Simulation summary

According to ωB97M-V/C-PCM//B3LYP-D4, the wet-etch step in which HF and H<sub>3</sub>O⁺ in water jointly break the Al-O bond of the Al<sub>2</sub>O<sub>3</sub> cluster model Al(OH)F(H<sub>2</sub>O)-OAl(OH)<sub>2</sub>(H<sub>2</sub>O) (3 additional explicit water molecules, 1 M preassociated etchant, incoming ligand binds to the metal first) (remark: this method missed its lab check; the metal has fewer neighbors than in many solids, so may react far more easily than its film; the metal may hold too few waters; ωB97M-V's barriers on metals are below measured ones; forms with a further bridge, which can be much lower, were left out) has an effective activation Gibbs energy at 25 °C (maximum rise above the lowest preceding minimum, reactants included) of 37.1 kJ mol⁻¹ and a lg(k/s⁻¹) per bond from Eyring theory at 25 °C and c(preassociated etchant) = 1 mol/L of 6.3.